Calculated properties

formula; system; method; remark; initial-state Ga 1s binding-energy shift (relative to its element's mean in the defect-free film) [eV]; initial-state Ga 1s binding-energy shift (relative to the same atom without the defect) [eV]
amorphous Ga-Zn-O with Ga:Zn = 1:2; "Ga atom (bonded to 4 O; 3.75 Å from the defect) at an O vacancy holding one H (charge +1; as H on metal; the missing O was bonded to 4 Zn; nearest metals Zn at 1.7 Å, Zn at 1.9 Å, Zn at 2.1 Å, Zn at 2.4 Å and Zn at 3.4 Å)"; r2SCAN; "not checked against measurements; a learned potential made the glass; without the cell's charged background, about 0.2 eV higher per unit of positive charge; with the core hole its sign may differ"; -0.26; -0.22
amorphous In-Ga-O with In:Ga = 1:5; "Ga atom (bonded to 5 O; 2.57 Å from the defect) at interstitial H (charge -1; as a hydroxyl; nearest metals Ga at 2.6 Å, Ga at 2.6 Å, Ga at 2.8 Å, Ga at 2.8 Å and In at 3.0 Å)"; r2SCAN; "not checked against measurements; a learned potential made the glass; the structure isn't a minimum in HSE06; metals trap two of the electrons, and in HSE06 such forms are almost never as stable as charge +1; includes a lasting rearrangement of the glass; without the cell's charged background, about 0.2 eV higher per unit of positive charge; with the core hole its sign may differ"; -0.08; 0.43
amorphous 1:2:1 indium-gallium-zinc oxide; "Ga atom (bonded to 5 O; 2.79 Å from the defect) at interstitial H (charge -1; as a hydroxyl; nearest metals Ga at 2.5 Å, Ga at 2.5 Å, Ga at 2.8 Å, In at 2.8 Å and In at 3.0 Å)"; r2SCAN; "not checked against measurements; a learned potential made the glass; it may ionize in a larger cell; metals trap two of the electrons, and in HSE06 such forms are almost never as stable as charge +1; includes a lasting rearrangement of the glass; without the cell's charged background, about 0.2 eV higher per unit of positive charge; with the core hole its sign may differ"; 0.52; 0.34
amorphous Ga-Zn-O with Ga:Zn = 5:1; "Ga atom (bonded to 4 O; 3.99 Å from the defect) at an O vacancy (charge +2; the missing O was bonded to 3 Ga; nearest metals Ga at 1.9 Å, Ga at 2.2 Å, Ga at 2.3 Å, Ga at 3.0 Å and Ga at 3.5 Å)"; r2SCAN; "not checked against measurements; a learned potential made the glass; without the cell's charged background, about 0.2 eV higher per unit of positive charge; with the core hole its sign may differ"; 0.14; 0.41